DFT (PBE) gives a (110)-cut slab of Pd (about 8 Å thick, with platinum in place of the outermost palladium) a work function Φ of 5.4 eV.